compound, symmetry, case, functional, remark, result, observed
GaRe8Ce8Ca7H48, Imm2, -, r2SCAN+U, -, theoretical electronic band gap 0.34 eV, -
Hf3C2O, C2/m, S_{i}, r2SCAN, -, volume change on inserting one S atom 21.1 Å3; change in total magnetic moment of the cell on adding one S atom 0.00 Bohr magnetons, -
chernovite (yttrium orthoarsenate), -, (100) face, r2SCAN, -, ionization potential 7.78 eV, -
SrTa11Si24, C2, -, r2SCAN, -, crystal density 8.53 g/cc; energy above the convex hull of competing phases 141 meV atom⁻¹; cohesive energy Ec 5.91 eV atom⁻¹; density of states at the Fermi level 0.25 per eV per atom, -
La2Sc2O, P4/mmm, -, r2SCAN+rVV10, -, bulk modulus 63 GPa, -
Co4BaO8, R-3m, -, HSE06, -, largest site-resolved magnetic moment 1.00 Bohr magnetons; saturation magnetization 0.00 T; min(E_non-FM) − EFM -19 meV per magnetic atom, -
Cu5Pd4Si, P-1, (-121) face, r2SCAN, -, E_vac − EF 4.73 eV, -
SnIn2Se4, C2/m, "V_{In}⁰, μ_In at the In-rich limit", r2SCAN+rVV10, -, ΔEf 1.83 eV, -
ZnSiAsP, I2_12_12_1, -, "the study of doping limits (r2SCAN, against HSE06's band edges)", -, depth of the n-type pinning level below the bottom of the conduction band 0.155 eV; E_pin(p-type) − E_VBM -0.20 eV, -
LuScSi, I4/mmm, elements: metals, r2SCAN, -, lowest antisite pair formation energy 0.46 eV, -
SnSiS4, I-4, -, r2SCAN, -, atomic volume 25.5 A^3/atom, -
Pd2MgCa2, Immm, -, r2SCAN, -, E_f -0.66 eV atom⁻¹, -
Hf2Zr2O, P4/mmm, -, the RPA on formation and cohesion (on r2SCAN's orbitals), from hcp Zr, formation energy in the random phase approximation -1.13 eV atom⁻¹, -
CuGeAsS, Pmn2_1, -, an optimally tuned hybrid with spin-orbit coupling, -, theoretical electronic band gap 0.80 eV, -
In4Pd2LaCa, Amm2, -, r2SCAN, -, net spin moment 0.00 μB/atom, -
Nb2TaTe6, C2/m, (20-1) face, the study of adsorption in HSE06+D4 (starting from r2SCAN+rVV10's structures), -, hydrogen adsorption energy E_ads at the HSE06-D4 level 0.17 eV, -
ZnPrCsTe3, Cmcm, -, r2SCAN+rVV10, -, crystal density 5.33 g/cc; energy above the convex hull of competing phases -2 meV atom⁻¹, "density 5.379 g/cm³ (orthorhombic, 153 K, calculated from X-ray cell)"
Al3Fe2, I4/mmm, -, r2SCAN, -, net spin moment 0.00 μB/atom, -
SrFeTeO6, C2, -, HSE06, -, largest site-resolved magnetic moment 3.29 Bohr magnetons; saturation magnetization 0.00 T; min(E_non-FM) − EFM -2 meV per magnetic atom, -
Cs8PbMg3(SeO4)8·24H2O, P-1, -, r2SCAN, -, net spin moment 0.00 μB/atom, -
Hf3Si, P42/n, (210) surface, r2SCAN, -, E_vac − EF 3.79 eV, -
ordered chalcopyrite zinc tin diphosphide, -, -, HSE06, -, theoretical electronic band gap 1.68 eV, band gap 1.45 eV (298 K)
2H-molybdenum(IV) selenide, -, -, HSE06, -, theoretical Eg (direct) 1.91 eV; theoretical E_gap with SO coupling 1.39 eV, "smallest direct gap 1.69 eV (2H, single crystal, 77 K, A exciton series limit, E perpendicular to c, exciton absorption series), band gap 1.1 eV (n-type)"
ilmenite potassium metaantimonate, -, -, r2SCAN+rVV10, -, crystal density 4.56 g/cc; energy above the convex hull of competing phases 11 meV atom⁻¹; cohesive energy Ec 4.26 eV atom⁻¹, -